Calculated properties

HSE06 predicts that a neutral selenium-on-rhodium antisite defect (4-fold site) in Rh<sub>5</sub>PdSe<sub>8</sub> in I-4m2 (28-atom supercell) has a density of states within about 0.4 eV of the Fermi level of 0.382 states/eV per atom. HISS predicts that Ag<sub>7</sub>Al in P4/mmm (remark: doubtful) has a density of states within about 0.4 eV of the Fermi level of 0.247 states/eV per atom. HSE06 predicts that sulfur replacing selenium in Sc<sub>4</sub>Sb<sub>3</sub>Se in Pmm2 (1-in-4 replacement) has a density of states within about 0.4 eV of the Fermi level of 0.312 states/eV per atom. rMS-RPBEl gives a neutral iridium vacancy (next to 8 Ir and 4 Pt) in FeIr<sub>6</sub>Pt in P4/mmm (32-atom supercell) a density of states within about 0.4 eV of the Fermi level of 1.078 states/eV per atom, a spin polarisation near the Fermi level of 12.52 %, a net spin moment of the cell of 11.41 μB and a largest spin moment on one atom of 2.939 μB. r2SCAN gives bismuth replacing silicon (next to 3 Co, 5 Hf and 1 Si) in Hf<sub>2</sub>CoSi<sub>2</sub> in C2/m (1-in-12 replacement) a density of states within about 0.4 eV of the Fermi level of 0.542 states/eV per atom. r2SCAN gives Li substituting for Mn in Mn2Fe9Pt in P2/m (1 in 6) (remark: doubtful: the cell isn't fully relaxed) a density of states within about 0.4 eV of the Fermi level of 0.665 states/eV per atom, a spin polarisation near the Fermi level of -56.75 %, a net spin moment of the cell of 92.59 μB and a largest spin moment on one atom of 3.453 μB. r²SCAN+SOC predicts that CdCoO<sub>2</sub> in P4/mmm has a density of states within about 0.4 eV of the Fermi level of 0.357 states/eV per atom, a largest spin moment on one atom of 2.681 μB and a largest orbital moment on one atom, in size of 0.030 μB. PBEsol predicts that Pb7GaSn in P312 has a density of states within about 0.4 eV of the Fermi level of 0.432 states/eV per atom. HSE06 predicts that a neutral Si vacancy in Ca3Ni4Si4 in I-43m (33-atom cell) has a density of states within about 0.4 eV of the Fermi level of 0.381 states/eV per atom. HSE06+D3(BJ) gives nitrogen replacing sulfur (site 4 of 7) in NbW<sub>3</sub>S<sub>7</sub>Te in P3m1 (1-in-21 replacement) a density of states within about 0.4 eV of the Fermi level of 0.261 states/eV per atom. PBEsol gives a neutral copper vacancy in Cu<sub>3</sub>Al in P6<sub>3</sub>/mmc (24-atom supercell) (remark: doubtful) a density of states within about 0.4 eV of the Fermi level of 0.319 states/eV per atom. mBEEF predicts that a neutral nickel-on-magnesium antisite defect in MgNi<sub>3</sub>B in Pm-3m (35-atom supercell) (remark: doubtful: the average over energy may be far from the value at the Fermi level itself, and can even change the other way) has a density of states within about 0.4 eV of the Fermi level of 0.631 states/eV per atom.